Calculated properties

Compound  Case  Method  Remark  Distance in the product between the formerly bonded F and H atoms [Å]  F–H Mayer bond order in the product (broken bond)  Product Rh-F bond length (bond formed by the reaction) [Å]  Mayer's bond order for the new rhodium-fluorine bond in the reaction product  Product Rh-H bond length (bond formed by the reaction) [Å]  Mayer's bond order for the new rhodium-hydrogen bond in the reaction product
gas-phase reaction of the precursor Rh(C2H4)(acac) with the co-reactant HF, giving RhH(C2H4)(acac)F by oxidative addition  acac: acetylacetonate  ωB97X-D3(BJ)  a species has a lower, rearranged form  2.57  0.00  1.93  0.69  1.48  0.95